Calculated properties

Crystal; Theory; Smallest bond length between C of the adsorbate and Cu of the surface [Å]; Smallest bond length between Si of the adsorbate and Cu of the surface [Å]; Length of the C–C bond in the adsorbed state [Å]; r_max(C–Si), adsorbate-internal bonds [Å]
Si(CH3)2(CHCH2) adsorbed on Cu(111); rev-vdW-DF2; 2.21; 2.49; 1.38; 1.90